When CuAu-type InGaP2 (in the InAlP2 lattice) is calculated with LDA, the hole effective mass (harmonic mean over directions) is 0.129 mₑ.